Ta5Al3 in Fmmm, Sn substituting for Ta (14-fold site), 1 in 20 / HSE06 / density of electronic states g(E) within roughly 0.4 eV on either side of the Fermi level 0.345 states/eV per atom
CuIn2La in Cmcm, #63 / PBEsol / ΘD (elastic) 210.6 K
MgO8Ta2Ti in C2, #5, neutral Ti-on-Ta antisite defect (TiTa) (8-fold site), 24-atom cell / PBEsol / total spin moment ms of the cell 0.909 Bohr magnetons / maximum spin magnetic moment on a single atom 0.093 Bohr magnetons
Fe6Ga6Hf in Immm, #71 / HSE06 / density of electronic states g(E) within roughly 0.4 eV on either side of the Fermi level 0.324 states/eV per atom / spin polarisation near the Fermi level -19.55 % / maximum spin magnetic moment on a single atom 2.897 Bohr magnetons
Al5MnRh6 in Cmmm, #65, (010) face, 12.6 Å film / HSE12s / computed energy band gap 0.00 eV
WMoS3Se in Cm, neutral Mo vacancy, 36-atom cell, from the pure elements / LDA (remark: doubtful: it includes the strain energy of another functional's geometry) / formation enthalpy 6.70 eV
Fe2Pd3Ni in C2/m / r2SCAN / lowest optical phonon frequency at Γ (imaginary shown as negative) 98.43 cm^-1
Ca4Mg3 in R-3, #148, (11-20) face, 14.9 Å film / PBEsol / E_surf 0.66 J/m²
chalcopyrite As2CdGe in I-42d, #122, In substitutional on Ge (InGe), 1 in 8 / LDA / computed E_gap (HOMO-LUMO) 0.000 eV
AuCa6Pt5 in Immm, #71, (001) face, 7.3 Å film / HISS (remark: doubtful: it includes the strain energy of another functional's geometry) / E_surf 0.83 J/m²
BiZr in P2_13, #198 / PET-OMAD-S (machine-learned potential) / K0 92 GPa
CaNbB4 in P6/mmm / r2SCAN / unit cell dimension a 3.109 angstrom / lattice parameter c 7.490 angstrom / crystallographic density Dx 4.668 g/cm3 / nearest-neighbor distance averaged over all atoms 2.062 angstrom / minimum atomic pair distance r_min 1.795 angstrom